| compound | symmetry | case | method | remark | result |
|---|---|---|---|---|---|
| Nb<sub>4</sub>NiPt | P4mm, tetragonal | - | GGA-PBEsol | - | volume per atom 16.0 Å^3/atom |
| RbAgC<sub>2</sub> | P4/mmm, tetragonal | - | AM05 | - | calculated band gap E<sub>g</sub> 2.61 eV |
| La2Ru2Al | C2/c | - | HSE | - | volume per atom 22.0 Å^3/atom |
| Pb<sub>3</sub>PdO<sub>4</sub> | I4/mmm, tetragonal | - | WC | - | volume per atom 16.0 Å^3/atom |
| orthorhombic nickel diselenide (100) surface | - | 9.7 Å film | HSE | - | calculated band gap E<sub>g</sub> 0.00 eV |
| ordered W<sub>0.5</sub>Mo<sub>0.5</sub>Se<sub>2</sub> | R3m, rhombohedral | neutral selenium monovacancy (site 1 of 4), 24-atom cell | PBEsol+DMFT | - | maximum long-time d-shell magnetic moment in the paramagnetic phase 0.012 μB; max. instantaneous d moment 1.757 μB |
| Cs2BeO2 | C2/m | (010) surface, 11.7 Å film | HSE | - | average distance from each atom to its closest neighbor 2.029 Å; separation of the film's two opposite outermost atomic planes 9.219 Å; shortest interatomic distance d<sub>min</sub> 1.507 Å |
| PtPd<sub>2</sub>Ag<sub>6</sub> (100) surface | C2/m, monoclinic | 16.9 Å film | vdW-DF3-opt2 | - | N(E) within ~0.2 eV of E<sub>F</sub> 0.324 states/eV per atom |
| Ag<sub>8</sub>Ga | I4/mmm, tetragonal | neutral silver monovacancy (next to 10 Ag and 2 Ga), 27-atom cell, Ga-rich | PET-MAD-S 1.6 (machine-learned potential) | - | E<sub>f</sub> 0.73 eV |
| AlBP2 | Pmn21 | - | r2SCAN+D3(BJ) | - | calculated band gap E<sub>g</sub> 0.81 eV |
| BaRhPd2Ga4 | R-3m | (11-20) surface, 10.6 Å film | vdW-DF-cx | - | N(E) within ~0.2 eV of E<sub>F</sub> 0.614 states/eV per atom |
| Sc<sub>4</sub>Ir<sub>2</sub>Si (10-11) surface | R-3m, rhombohedral | 15.4 Å film | r2SCAN+SOC | doubtful: it includes the strain energy of another functional's geometry | E<sub>surf</sub> 1.74 J m-2 |
| rocksalt indium antimonide | Fm-3m, cubic | - | DFT-LDA | - | N(E) within ~0.4 eV of E<sub>F</sub> 0.607 states/eV per atom |
| Pt<sub>2</sub>CuIn | I4/mmm, tetragonal | neutral copper on the platinum site, 32-atom cell | HSE | - | N(E) within ~0.4 eV of E<sub>F</sub> 0.218 states/eV per atom |
| Ta<sub>6</sub>NbN<sub>7</sub> | Pm, monoclinic | titanium replacing tantalum (site 2 of 3), 1 in 12 | r2SCAN+rVV10+SOC | doubtful: it includes the strain energy of another functional's geometry | ΔE<sub>sub</sub> -0.48 eV |
| silver aluminium selenide (101) surface | P4<sub>2</sub>/m, tetragonal | 4.3 Å film | GGA-PBEsol | - | E<sub>surf</sub> 0.39 J m-2 |
| Ba<sub>3</sub>Sc<sub>2</sub>ZrO<sub>9</sub> | P-3m1, trigonal | neutral interstitial oxygen, 30-atom cell | OFR2 | - | N(E) within ~0.4 eV of E<sub>F</sub> 0.737 states/eV per atom |
| Ba2SnTe3 | C2/c | (001) surface, 9.0 Å film | GGA-PBEsol | - | IP 3.93 eV |
| MgMoN2 | P63/mmc | Lu substituting for Mo, 1 in 8 | TASK | - | maximum local spin moment 0.238 μB |
| IrPt<sub>3</sub> | Pm-3m, cubic | rhodium replacing iridium, 1 in 8 | SevenNet-l3i5 (machine-learned potential) | - | ΔE<sub>sub</sub> -0.46 eV |
| ScMn4Al8 | I4/mmm | neutral Mn vacancy, 26-atom cell, from the pure elements | SevenNet-0 (machine-learned potential) | - | E<sub>f</sub> 0.90 eV |
| D022 Pd<sub>3</sub>In | - | rhenium replacing indium, 1 in 8 | HSE | - | ΔE<sub>sub</sub> 3.61 eV |
| CsSc<sub>3</sub>Cu<sub>2</sub>Te<sub>6</sub> | C2/m, monoclinic | neutral scandium on the tellurium site (next to 3 Cu and 2 Sc), 36-atom cell | r2SCAN+rVV10 | doubtful: the moment doesn't fit the electron count, so bands are partly filled on this k-mesh | net magnetic moment of the simulation cell (spin only) 2.467 μB; maximum local spin moment 0.807 μB |
| Sc4IrCoNi2 | R-3m | - | r²SCAN | - | volume per atom 15.7 Å^3/atom |
| ordered GeS<sub>0.25</sub>Se<sub>0.25</sub>Te<sub>0.5</sub> | R3m | neutral selenium vacancy (V<sub>Se</sub>), 32-atom host supercell | GGA-PBEsol | - | mean outward displacement of first-shell atoms from the defect site -0.637 Å; largest displacement magnitude among host-lattice atoms 3.139 Å |
| Ag<sub>3</sub>Zn<sub>3</sub>Al (0001) surface | P6<sub>3</sub>/m, hexagonal | 6.7 Å film | r²SCAN | - | average distance from each atom to its closest neighbor 2.752 Å; separation of the film's two opposite outermost atomic planes 4.725 Å; shortest interatomic distance d<sub>min</sub> 2.722 Å |
| hexagonal molybdenum ditelluride | - | aluminum replacing molybdenum, 1 in 8 | DFT-LDA | doubtful | net magnetic moment of the simulation cell (spin only) 0.084 μB; maximum local spin moment 0.022 μB |
| chalcopyrite zinc germanium arsenide | I-42d, tetragonal | silicon replacing germanium, 1 in 10 | HSE | doubtful: it includes the strain energy of another functional's geometry | ΔE<sub>sub</sub> -0.17 eV |
| PtNi<sub>3</sub>GeSi<sub>3</sub> | R3, rhombohedral | neutral silicon monovacancy, 32-atom cell, from the pure elements | r²SCAN | - | E<sub>f</sub> -1.41 eV |
| Ba<sub>2</sub>MgPd<sub>4</sub>Sb<sub>3</sub> | P-4m2, tetragonal | neutral interstitial carbon, 30-atom cell, from the pure elements | MACE-MPA-0 (machine-learned potential) | - | E<sub>f</sub> 2.83 eV |
| Y<sub>5</sub>As<sub>3</sub> | P6<sub>3</sub>/mcm, hexagonal | hafnium replacing yttrium (15-fold site), 1 in 20 | GGA-PBEsol | - | N(E) within ~0.4 eV of E<sub>F</sub> 0.678 states/eV per atom |
| HfZrCoSi2 | I-4m2 | - | PET-OMat-S (machine-learned potential) | - | compression modulus 147 GPa |